Simulation summary

CuCl(100)/HoN(100) interface; r²SCAN+rVV10 with HSE06 band edges (remark: 4f levels left out); valence-band edge of CuCl above that of HoN -0.42 eV; conduction-band edge of CuCl above that of HoN 1.12 eV
Pt contact on AlGaAs2(001); r²SCAN with HSE06 band edges (remark: this method failed a lab check: a barrier's change between two contacts on one III–V crystal; this method failed a lab check: a barrier's change between two nitrides or other such compounds on Si or Ge); ΦBn 1.04 eV; ΦBp 0.70 eV
AlN/GaN(0001) heterojunction with an interfacial C_N defect, sheet concentration of 2.85×10¹⁴ atoms/cm²; HSE06; E_seg (relative to bulk GaN) 0.00 eV; E_seg (relative to bulk AlN) -0.91 eV; site-energy difference ΔE (AlN interior − GaN interior) 0.91 eV
MoSi2(001)/PtGe2(101) interface; r²SCAN+rVV10; work of separation 2.70 J/m^2; shortest nearest-neighbour distance across the interface 2.37 Å
SrTiO3/KTaO3 heterojunction on CaHfO3(001); a dielectric-dependent hybrid + spin-orbit coupling; valence-band edge of SrTiO3 above that of KTaO3 0.401 eV; calculated Eg(SrTiO3) 3.372 eV; calculated Eg(KTaO3) 3.776 eV
trigonal SiO2(10-10)/AlGaN2(100) [wurtzite (11-20)] interface; r²SCAN+rVV10 with HSE06 band edges; valence-band edge of SiO2 above that of AlGaN2 -2.66 eV; conduction-band edge of SiO2 above that of AlGaN2 0.82 eV
Pt3Ga contact on GaN(10-10); r²SCAN; interface energy 1.19 J/m^2
InGaN2(100) [wurtzite (11-20)]/CaS(100) interface; r²SCAN+rVV10 with HSE06 band edges; valence-band edge of InGaN2 above that of CaS 0.75 eV; conduction-band edge of InGaN2 above that of CaS -1.05 eV
cubic ZnS(110)/GaP(110) interface; r²SCAN+rVV10 with HSE06 band edges; valence-band edge of ZnS above that of GaP -1.09 eV; conduction-band edge of ZnS above that of GaP 0.10 eV; vs experimental value: the interface of ZnS with GaP: valence band offset = 0.83 eV (GaP's edge is the higher)
film of Ni3Se2(01-12) on AlF3(10-14); r²SCAN+rVV10 with HSE06 band edges (remark: this method failed a lab check: a barrier's change between two metals on one substrate); ΦBn 3.50 eV; ΦBp 7.25 eV
Rh(111)/ZrSiO4(100) stack; r²SCAN+rVV10 (remark: this method failed a lab check: a work of adhesion's change between two substrates); work of separation 1.08 J/m^2; work of adhesion (capped at twice the metal surface energy) 1.08 J/m^2; contact angle θ 127 deg
C2/c Y2MoO6(010) on Pbca HfO2(010); r²SCAN+rVV10 with HSE06 band edges; valence-band edge of Y2MoO6 above that of HfO2 0.54 eV; conduction-band edge of Y2MoO6 above that of HfO2 -2.14 eV
Rh2Si contact on ZnS(110); r²SCAN; interface energy 1.32 J/m^2
In0.25Al0.5625Ga0.1875Sb/CdS0.125Se0.25Te0.625 heterojunction on MgSe0.5Te0.5(110); HSE06 + spin-orbit coupling; valence-band edge of In0.25Al0.5625Ga0.1875Sb above that of CdS0.125Se0.25Te0.625 0.688 eV; calculated Eg(In0.25Al0.5625Ga0.1875Sb) 1.167 eV; calculated Eg(CdS0.125Se0.25Te0.625) 1.126 eV
Cm ScAl3N4(010) [wurtzite (11-20)] on P-3m1 MgBr2(0001); r²SCAN+rVV10 with HSE06 band edges; valence-band edge of ScAl3N4 above that of MgBr2 2.04 eV; conduction-band edge of ScAl3N4 above that of MgBr2 1.62 eV
Ti3AlC2 contact on α-Ga2O3(0001); r²SCAN with HSE06 band edges (remark: this method failed its lab check); ΦBn -0.43 eV; ΦBp 5.06 eV
ScPt3(100)/Ba2PdF6(100) interface; r²SCAN+rVV10 (remark: this method failed a lab check: work of separation); work of separation 1.45 J/m^2
P21/c HfO2(111) on R-3m LaCuO2(01-12); r²SCAN+rVV10 with HSE06 band edges; valence-band edge of HfO2 above that of LaCuO2 -1.19 eV; conduction-band edge of HfO2 above that of LaCuO2 0.66 eV
Tl(0001)/MgF2(101) stack; r²SCAN+rVV10 (remark: this method failed a lab check: a work of adhesion's change between two substrates); work of separation 0.31 J/m^2; work of adhesion (capped at twice the metal surface energy) 0.31 J/m^2; contact angle θ 110 deg
As occupying the Si site at the SiO2/Si(110) boundary, graded model, sheet concentration of 1.59×10¹⁴ atoms/cm²; HSE06 (remark: another sort of site lies lower; a nearly equal site gives another shift; includes band bending; an idealized interface; this method failed its lab check); upward shift of the SiO2 band edges relative to silicon caused by the dopant -0.51 eV
NiGa contact on InGaP2(110); r²SCAN with HSE06 band edges (remark: this method failed a lab check: a barrier's change between two contacts on one III–V crystal; this method failed a lab check: a barrier's change between two nitrides or other such compounds on Si or Ge); ΦBn 0.82 eV; ΦBp 0.92 eV
W2C(010)/ferroelectric orthorhombic ZrO2(110) interface; r²SCAN+rVV10; shortest nearest-neighbour distance across the interface 2.02 Å; interfacial dipole energy 1.95 eV
CoPt(001)/ZnO(11-20) interface; r²SCAN+rVV10 (remark: this method failed a lab check: work of separation); work of separation 1.99 J/m^2
TiC(100)/Mo(100) interface; r²SCAN+rVV10; work of separation 5.41 J/m^2; shortest nearest-neighbour distance across the interface 2.05 Å; junction contact potential 0.71 eV
LaMg3(100)/ZnWO4(110) interface; r²SCAN+rVV10; shortest nearest-neighbour distance across the interface 1.97 Å; interfacial dipole energy -2.58 eV
CaMnO3(010)/NaNO3(10-11) interface; r²SCAN+rVV10 with HSE06 band edges; valence-band edge of CaMnO3 above that of NaNO3 0.45 eV; conduction-band edge of CaMnO3 above that of NaNO3 -2.77 eV
Ag(111) on Sr-ended SrZrO3(010) (orthorhombic perovskite structure); r²SCAN+rVV10 with HSE06 band edges; ΦBn 2.62 eV
FePd(001)/orthorhombic BaTiO3(010) interface; r²SCAN+rVV10 (remark: this method failed a lab check: work of separation); work of separation 1.72 J/m^2
crystalline ZrC on top of HfSiO4, with 7 O/nm² at the interface; r²SCAN (remark: a learned potential made the glass); work function of the metal surface exposed by separating the interface 4.610 eV
Fm-3m KCl(110) on I4/m Ga2Te5(101); r²SCAN+rVV10 with HSE06 band edges; valence-band edge of KCl above that of Ga2Te5 -2.78 eV; conduction-band edge of KCl above that of Ga2Te5 2.32 eV
InMo on top of SiO2; r²SCAN with HSE06 band edges (remark: a learned potential made the glass; doubtful); ΦBp 4.994 eV
film of Sc5Ge3(10-11) on In6S7(001); r²SCAN+rVV10 with HSE06 band edges (remark: this method failed a lab check: a barrier's change between two metals on one substrate); ΦBn -0.01 eV; ΦBp 0.72 eV